- Fe2S3 (No. 81): r2SCAN meta-GGA formation enthalpy -0.44 eV per atom
- V2O3F (No. 7): r2SCAN+U formation enthalpy -2.64 eV per atom
- CsLuCdTe3 (Cmcm): r2SCAN meta-GGA formation enthalpy -1.25 eV per atom
- TiIr (P4/mmm): DFT (PBE) formation enthalpy -0.85 eV per atom
- LiMg2Mn5Ge4 (No. 99): r2SCAN meta-GGA formation enthalpy -0.25 eV per atom
- SrGa2Se4 (No. 66): r2SCAN meta-GGA formation enthalpy -1.24 eV per atom
- CuCoF6 (No. 148): HSE06 hybrid DFT formation enthalpy -1.78 eV per atom
- Sc2MnFe3 (P63/mmc): r2SCAN meta-GGA formation enthalpy -0.09 eV per atom
- Li10Tl2S7 (No. 156): r2SCAN+rVV10 formation enthalpy -1.24 eV per atom
- alpha-WP2: r2SCAN meta-GGA formation enthalpy -0.38 eV per atom
- Ag2Mg2TeO6 (C2/m): r2SCAN meta-GGA formation enthalpy -1.59 eV per atom
- WOs2B6 (No. 194): DFT (PBE) formation enthalpy -0.28 eV per atom
- Cs4Au3F13 (No. 12): r2SCAN meta-GGA formation enthalpy -2.03 eV per atom
- LiMgPdH6 (F-43m): r2SCAN meta-GGA formation enthalpy -0.14 eV per atom
- Cr3C2N (R-3m): DFT (PBE) formation enthalpy -0.15 eV per atom
- AgAuI4 (No. 14): optB86b-vdW formation enthalpy -0.09 eV per atom